Relaxed structures from a DFT study of Pd on Se's site in free-standing monolayer 2H-WSe2

They can include metastable forms and reference structures, such as a clean host or a free molecule. Learned potentials proposed many of the starting structures, and made any amorphous part.

A slab (PdSe71W36, charge +1, net moment 1 μB), relaxed in HSE06:
108
Lattice="19.7233 0 0 -9.8616 17.0809 0 0 0 19" pbc="T T F"
Se 0 1.9 7.704
Se 3.289 1.907 7.747
Se 16.435 1.906 7.747
Se -1.651 4.737 7.746
Se 1.651 4.736 7.747
Se 6.572 1.901 7.794
Se 9.861 1.904 7.804
Se 13.151 1.901 7.794
Se 4.932 4.748 7.793
Se 8.221 4.745 7.807
Se 11.502 4.745 7.806
Se 14.79 4.748 7.793
Se -3.293 7.586 7.794
Se 0 7.593 7.784
Se 3.294 7.586 7.794
Se 6.575 7.59 7.807
Se 9.862 7.595 7.811
Se 13.149 7.591 7.807
Se -4.934 10.439 7.804
Se -1.644 10.436 7.796
Se 1.644 10.436 7.796
Se 4.934 10.439 7.804
Se 8.221 10.437 7.807
Se 11.502 10.437 7.807
Se -6.577 13.282 7.795
Se -3.29 13.282 7.796
Se 0 13.287 7.797
Se 3.29 13.282 7.796
Se 6.578 13.282 7.794
Se 9.862 13.286 7.794
Se -8.231 16.127 7.75
Se -4.93 16.133 7.784
Se -1.641 16.133 7.796
Se 1.641 16.132 7.796
Se 4.929 16.133 7.784
Se 8.232 16.127 7.751
W 0.001 0.045 9.386
W 3.262 0.011 9.421
W 16.461 0.011 9.421
W -1.614 2.826 9.38
W 1.613 2.825 9.381
W 4.915 2.847 9.447
W 14.809 2.846 9.446
W -3.274 5.678 9.446
W 0 5.667 9.42
W 3.273 5.678 9.446
W -8.22 14.248 9.448
W 8.221 14.249 9.448
W 6.572 0.002 9.453
W 9.862 0.004 9.461
W 13.152 0.002 9.452
W 8.21 2.845 9.465
W 11.513 2.845 9.465
W 6.573 5.689 9.466
W 9.862 5.696 9.472
W 13.15 5.69 9.465
W -4.927 8.539 9.465
W -1.647 8.531 9.453
W 1.647 8.53 9.453
W 4.928 8.539 9.466
W 8.215 8.54 9.472
W 11.508 8.54 9.472
W -3.285 11.384 9.462
W 0 11.387 9.458
W 3.285 11.385 9.461
W 6.579 11.391 9.466
W 9.862 11.396 9.467
W 13.144 11.391 9.466
W -4.936 14.24 9.453
W -1.648 14.234 9.459
W 1.648 14.233 9.458
W 4.937 14.24 9.453
Se 3.219 1.894 11.08
Se 6.552 1.896 11.118
Se 9.862 1.899 11.126
Se 13.172 1.896 11.118
Se 16.504 1.894 11.08
Se -1.604 4.681 11.081
Se 1.604 4.68 11.081
Se 4.915 4.737 11.116
Se 8.215 4.741 11.131
Se 11.509 4.74 11.131
Se 14.808 4.737 11.116
Se -3.278 7.571 11.118
Se 0 7.563 11.099
Se 3.278 7.571 11.118
Se 6.567 7.587 11.131
Se 9.862 7.594 11.135
Se 13.156 7.587 11.13
Se -4.93 10.441 11.126
Se -1.64 10.429 11.12
Se 1.641 10.428 11.119
Se 4.929 10.441 11.126
Se 8.22 10.444 11.131
Se 11.504 10.444 11.131
Se -6.582 13.303 11.119
Se -3.294 13.288 11.12
Se 0 13.287 11.12
Se 3.295 13.288 11.119
Se 6.582 13.302 11.119
Se 9.861 13.306 11.117
Se -4.955 16.148 11.1
Se -1.648 16.133 11.12
Se 1.649 16.133 11.119
Se 4.955 16.148 11.1
Se -8.252 16.193 11.082
Se 8.253 16.194 11.082
Pd -0.001 1.911 11.296
